First-principles data

[r2SCAN+rVV10] BaAg2SiSe3S (Cm): electron DOS effective mass = 0.20 m_0, effective DOS Nc (T = 300 K) = 2.3e+18 cm^-3, energy separation to the next conduction band = 1.79 eV, hole effective mass mp* = 0.46 m_0, mh* (DOS) = 0.46 m_0, NV (300 K) = 7.9e+18 cm^-3
[r2SCAN+U] CaFe2O4 (Cmcm): electron DOS effective mass = 4.2 m_0, effective DOS Nc (T = 300 K) = 2.2e+20 cm^-3, gap to the next-higher conduction band in the same spin channel = 0.00 eV, hole effective mass mp* = 2.6 m_0, mh* (DOS) = 6.3 m_0, NV (300 K) = 4e+20 cm^-3